Computed values

CO2/SiO2 (single molecule on a pristine free-standing hexagonal bilayer) by rev-vdW-DF2 on r²SCAN+rVV10 geometries (remark: r2SCAN+rVV10 missed its lab check on the few such cases measured) -> physical adsorption energy (negative = energetically favorable) -0.152 eV, E(in-pore minimum) − E(sheet) − E(free gas) 0.198 eV
AlMe2Cl adsorbed on amorphous HfO2 with 6.7 OH per nm², intact molecule, surface coverage 0.84 nm^-2 by r²SCAN+rVV10 (remark: not checked against measurements; one small patch, and a learned potential made the glass) -> Ead with ½ E([AlMe2Cl]2) as the gas-phase reference -1.47 eV
AlMe2Cl adsorbed on Si(100)-(2×1), with one H on each dimer atom, coverage 0.85 per nm², intact by RPBE-D3//r²SCAN+rVV10 (remark: not checked against measurements) -> Ead with ½ E([AlMe2Cl]2) as the gas-phase reference 0.07 eV
AlCl3 on an AlN(0001) slab with NH2 on three out of four top Al atoms and NH3 on the others, intact molecule, surface coverage 1.00 nm^-2 by RPBE-D3//r²SCAN+rVV10 (remark: not checked against measurements; the slab has an unscreened polarization field) -> adsorption energy with respect to 1/2 Al2Cl6(g) -1.62 eV
one Cl2 molecule interacting with a free-standing graphene sheet with a ring hexavacancy whose 6 edge atoms are each bonded to one H atom by r²SCAN+rVV10 (remark: r2SCAN+rVV10 missed its lab check on the few such cases measured; the molecule can also react with the sheet) -> physical adsorption energy (negative = energetically favorable) -0.310 eV